tetragonal WSi2 (I4/mmm): theory against experiment

Formation energy
- calculated, GGA-PBEsol: -0.448 eV/atom
- calculated, PW91: -0.288 eV/atom
- calculated, HSEsol: -0.434 eV/atom
- calculated, HSE06 hybrid DFT: -0.37 eV/atom
- calculated, revPBE: -0.314 eV/atom
- calculated, SevenNet-l3i5 (machine-learned potential): -0.36 eV/atom
- calculated, GGA-PBE: -0.337 eV/atom
- calculated, WC: -0.409 eV/atom
- calculated, r2SCAN meta-GGA: -0.312 eV/atom
- calculated, DFT-LDA: -0.439 eV/atom
- calculated, vdW-DF3-opt2: -0.324 eV/atom
- calculated, vdW-DF-cx: -0.384 eV/atom
- calculated, PET-OMat (a learned potential that was trained on PBE), at its own relaxed structure and not DFT's: -0.33 eV/atom
- calculated, LAK: -0.201 eV/atom
- lab: -22 kcal/mol, or -0.318 eV/atom (formation enthalpy, C11 tetragonal)
- lab: -22.4 kcal/mol, or -0.324 eV/atom (formation enthalpy, tetragonal)

Lattice constant a
- calculated, r²SCAN0: 3.193 Å
- calculated, RPBE: 3.243 Å
- calculated, HSE06+D3: 3.161 Å
- calculated, BEEF-vdW: 3.222 Å
- calculated, HSE06 hybrid DFT: 3.201 Å
- calculated, optB86b-vdW: 3.223 Å
- calculated, GGA-PBEsol: 3.204 Å
- calculated, DFT-LDA: 3.186 Å
- calculated, PBE+D3: 3.193 Å
- calculated, r²SCAN+D4: 3.202 Å
- calculated, r2SCAN meta-GGA: 3.213 Å
- calculated, GGA-PBE: 3.229 Å
- calculated, optB88-vdW: 3.243 Å
- calculated, PBE0: 3.204 Å
- lab: 3.218 Å (MoSi2 type)

Shear modulus
- calculated, r2SCAN meta-GGA: 208 GPa
- calculated, LAK: 206 GPa
- calculated, revTPSS: 207 GPa
- calculated, HSEsol: 222 GPa
- calculated, GGA-PBEsol: 199.5 GPa
- calculated, GGA-PBE: 189.6 GPa
- calculated, rVV10: 186 GPa
- calculated, vdW-DF2: 161 GPa
- calculated, optB88-vdW: 181 GPa
- calculated, PBE0: 219 GPa
- calculated, HSE06 hybrid DFT: 216 GPa
- calculated, BEEF-vdW: 194 GPa
- calculated, DFT-LDA: 205 GPa
- calculated, r²SCAN+rVV10: 211 GPa
- lab: 204 GPa